{"formula": "NiCoLaGe2", "sg": "P4/nmm, #129", "case": "periodic 1/1 multilayer", "xc": "DFT-PBE", "ΔHf [eV/atom]": -0.63}
{"formula": "AgBaAs", "sg": "P6_3/mmc, #194", "xc": "DFT-PBEsol", "elastic constant C44 [GPa]": 29.57, "Poisson's ratio (Hill)": 0.242, "speed of sound (longitudinal, polycrystalline) [km s⁻¹]": 3.804, "transverse wave speed cT in a polycrystalline solid [km s⁻¹]": 2.220, "Debye temperature from elastic constants [K]": 245.3}
{"formula": "Bi2SeTe2", "case": "nanosheet, bilayer, 180° twist, Te on top of Se", "xc": "HSEsol", "calculated VBM–CBM gap [eV]": 0.92}
{"formula": "V2TiHfC2N2", "sg": "P4/mmm, #123", "case": "periodic 2/2 multilayer", "xc": "DFT-PBEsol", "ΔHf [eV/atom]": -1.05}